Computed values

Formula; Symmetry; Case; Functional; Remark; Result
C6H10N2O4; Ibam; -; rVV10; without LO-TO splitting; ω_max(Γ) 3119 cm^-1
YCo; Cmcm; -3% strain applied along the [100] axis; HSE06 hybrid DFT; -; "electronic DOS in a window of about ±0.2 eV centered on the Fermi energy 0.460 states/eV per atom; average electron speed at the Fermi level 4.354 10⁵ m/s"